Simulation summary

Compound; Symmetry; System; Functional; Result
In6NP5; P3m1; neutral O interstitial, 36-atom cell; LDA; computed gap between filled and empty levels 0.000 eV
V2O5; P-1; substitutional Lu impurity at the vanadium site (5-fold site), 1 in 8; HSE06; "computed gap between filled and empty levels 0.286 eV; net spin moment of the cell 2 μB; largest spin moment on one atom 1.113 μB"
ThP2S6; P4_2/m; neutral vacancy on the P sublattice, 36-atom cell; SOGGA; computed gap between filled and empty levels 0.601 eV
UCo; I2_13; substitutional Ni impurity at the Co site, 1 in 16; PBEsol; computed gap between filled and empty levels 0.000 eV
InGaSb2; P3m1; -; r2SCAN; computed gap between filled and empty levels 0.000 eV
BaAgAuSnSe4; C2; neutral Sn vacancy, 32-atom cell; PBEsol; computed gap between filled and empty levels 0.000 eV
Ge3Si; Pm; neutral Ge vacancy (site 3 of 12), 64-atom cell; HSE06; computed gap between filled and empty levels 0.000 eV
Rb4RhO5; I4; Cl substituting for O (site 1 of 2), 1 in 15; HSE06; "computed gap between filled and empty levels 0.597 eV; net spin moment of the cell 8 μB; largest spin moment on one atom 1.304 μB"